Calculated properties

m-HfO2, substitutional Br impurity at the O site, charge 0, spin 1/2, on the O site with 3 Hf at a mean 2.08 Å, about C1 symmetry, nucleus: Hf with 7 O at 2.04 to 2.28 Å, 3.05 Å from the atom with the most spin; DFT-HSE06; N↑ − N↓ in the atom's Voronoi cell 0.175 electrons; net s-electron spin within the atom's projector augmented-wave sphere 0.001 electrons; p-orbital spin population in the atom's PAW sphere 0.003 electrons; d-orbital spin population in the atom's PAW sphere 0.148 electrons
4H-CSi [P6_3mc, no. 186], complex of a substitutional Be impurity at the Si site and a substitutional Mg impurity at the Si site, 4H polytype, charge -1, spin 1/2, on the hexagonal site of Si and the hexagonal site of Si, about C1 symmetry, nucleus: C with 4 Si at 1.88 to 1.91 Å, 2.89 Å from the atom with the most spin; r2SCAN on HSE06 geometries (remark: may be spin-contaminated); N↑ − N↓ in the atom's Voronoi cell 0.085 electrons